DFT results

With DFT (r2SCAN), we obtain for trigonal Cd₃HgS₂Te₂ (P3m1) (ε_[0001] = +2%, uniaxial) a strain-induced change in total energy of 2.243 meV/atom and an axial stress under uniaxial loading (tensile positive) of 1.186 GPa.
With DFT (PBEsol), we obtain for monoclinic WO₃ (P2₁/c) (ε_[100] = -1%, uniaxial) a strain-induced change in total energy of -0.046 meV/atom and an axial stress under uniaxial loading (tensile positive) of -0.020 GPa.
Calculations on trigonal W₃MoSe₂Te₆ (P3m1) (+2.4% strain along the [1-100] axis, no transverse cell relaxation) with rVV10 yield a strain-induced change in total energy of 5.670 meV/atom and an axial stress under uniaxial loading (tensile positive) of 2.921 GPa.
With DFT-LDA, we obtain for orthorhombic B₂NP (Pmc2₁) ((001) biaxial strain, ε∥ = +3.6%, ε⊥ = 0) a strain-induced change in total energy of 40.98 meV/atom and a mean in-plane stress (negative in compression) of 20.15 GPa.
With SevenNet-l3i5 (machine-learned potential), we obtain for CaGeO₃ perovskite (Pnma) (+1% strain along the [001] axis, no transverse cell relaxation) a strain-induced change in total energy of 0.974 meV/atom and an axial stress under uniaxial loading (tensile positive) of 2.869 GPa.
With DFT (PBEsol), we obtain for orthorhombic GeS₂ (Fdd2) ([001], [010] shear strain component = +3%) a strain-induced change in total energy of 0.434 meV/atom and a shear stress τ of 0.166 GPa.
Calculations on tetragonal ZrNi₂Si₂ (I4/mmm) ((001) biaxial strain, ε∥ = +2.4%, ε⊥ = 0) with SevenNet-l3i5 (machine-learned potential) yield a strain-induced change in total energy of 17.16 meV/atom and a mean in-plane stress (negative in compression) of 7.732 GPa.
Calculations on ε-InSe (P-6m2) (+1.2% isotropic strain within the (0001) plane) with rev-vdW-DF2 yield a strain-induced change in total energy of 1.657 meV/atom and a mean in-plane stress (negative in compression) of 0.702 GPa.